First-principles data

[rev-vdW-DF2//r²SCAN+rVV10] Br-covered Rh(100) at a coverage of 13.9 Br atoms/nm², starting from the clean surface, removal of one surface atom as RhBr3(g), cell area 1.15 nm² (remark: not checked against measurements; a rebuilt layer, which a real surface needn't reach; an upper bound; its electronic state is in doubt; r2SCAN+rVV10's magnetism here may be an artefact): removal energy (at the easiest site found, with any ligands taken from the surface) = 4.08 eV
[RPBE] cubic Ni (#225), pair made of a vacancy and a substitutional vanadium impurity, at the energy minimum of the migration path: local moment on the solute = -0.7 μB, change in the total moment from the defect = -4.7 μB
[rev-vdW-DF2//r²SCAN+rVV10] chlorine-terminated Ge(001)-2×1 surface, reaction P(SiH3)3(g) + Cl* → P(SiH3)2* + SiH3Cl(g) (exchange with a surface group; the two bonds swap partners) at a surface Ge atom, surface supercell of 2.56 nm² (remark: not checked against measurements): adsorption energy before reaction (negative if bound) = -0.35 eV, reaction energy (from the separated reactants to the separated products) = -0.52 eV, reaction energy (from the separated reactants to the adsorbed products, before desorption) = -0.31 eV
[ωB97M-V/SMD//B3LYP-D4] wet chemical oxidation of the Si-Si bond of SiF3-SiH2SiH3 (Si cluster model) with aqueous H2O2, 3 additional explicit water molecules, 1 M etchant, stepwise oxidation (remark: this method missed its lab check): electronic energy of the product complex relative to the separated reactants = -581.2 kJ/mol